First-principles data

According to SCAN+rVV10, MoWRu6Ge8 in R3 (remark: doubtful: it includes the strain energy of another functional's geometry) has a formation energy from the elements of -0.25 eV/atom.

According to GGA-PBEsol, In2Al2BAs5 in R3m, #160 has a formation energy from the elements of -0.06 eV/atom.

According to HSE, Nb4VGa3 in I4/mcm, #140 (remark: doubtful: it includes the strain energy of another functional's geometry) has a formation energy from the elements of -0.42 eV/atom.

According to r²SCAN, Be2GeSiAs3P in P1, #1 has a formation energy from the elements of -0.30 eV/atom.

At the LAK level, WS2O in P6/mmm (remark: doubtful: it includes the strain energy of another functional's geometry) shows a formation energy from the elements of -0.86 eV/atom.

According to r²SCAN, TaRhGe in Pnma has a formation energy from the elements of -0.59 eV/atom.

According to GGA-PBEsol, ScPd4ZnInGa in Immm, #71 has a formation energy from the elements of -0.70 eV/atom.

At the DFT-LDA level, ordered InTe0.5Se0.5 in P-3m1, #164 shows a formation energy from the elements of -0.36 eV/atom.

At the PET-OMat-S (machine-learned potential) level, Mg2In7 in P-31m, #162 shows a formation energy from the elements of -0.04 eV/atom.

According to HSE, Sc3TiIr4 in P4/mmm, #123 (remark: doubtful: it includes the strain energy of another functional's geometry) has a formation energy from the elements of -1.16 eV/atom.

At the r²SCAN level, Ti3AlP in Cmcm shows a formation energy from the elements of -0.66 eV/atom.

At the HSE level, Zr3W3N4 in C2, #5 (remark: doubtful: it includes the strain energy of another functional's geometry) shows a formation energy from the elements of -0.78 eV/atom.

At the HSE level, HfZrSbAs in P-6m2 (remark: doubtful: it includes the strain energy of another functional's geometry) shows a formation energy from the elements of -1.06 eV/atom.

According to WC, TaNbNi2Si2 in Pmn21, #31 (remark: doubtful: it includes the strain energy of another functional's geometry) has a formation energy from the elements of -0.75 eV/atom.

According to r²SCAN, SrMgAgSn2 in I-4m2, #119 has a formation energy from the elements of -0.47 eV/atom.

At the SevenNet-l3i5 (machine-learned potential) level, Hf5CN4 in C2/m shows a formation energy from the elements of -1.67 eV/atom.

According to HSE, ScMn2C2 in Fddd, #70 has a formation energy from the elements of 0.35 eV/atom.

According to WC, BaAl4O7 in C2/c, #15 (remark: doubtful: it includes the strain energy of another functional's geometry) has a formation energy from the elements of -3.08 eV/atom.

At the PBEsol+D3(BJ) level, a sheet of InGa3Se4 in P2/m (1 layer) (remark: doubtful: it includes the strain energy of another functional's geometry) shows a formation energy from the elements of -0.40 eV/atom.

According to HSE, MgSc2Sn2 in P4/mbm (remark: doubtful: it includes the strain energy of another functional's geometry) has a formation energy from the elements of -0.56 eV/atom.

At the r²SCAN level, Zr3Ta3NiGe2 in P-62m, #189 shows a formation energy from the elements of -0.35 eV/atom.

According to r²SCAN, CoPtIr2Ge2Si6 in Pm, #6 has a formation energy from the elements of -0.38 eV/atom.

At the BLYP level, Sr4Ag3AuBi4 in P-43m, #215 shows a formation energy from the elements of -0.69 eV/atom.

According to GGA-PBEsol, Cu2SbTe3 in Cc has a formation energy from the elements of 0.03 eV/atom.